{"compound": "HgMgZn2Te4", "space_group": "Pm", "method": "WC", "energy of formation [eV per atom]": -0.36}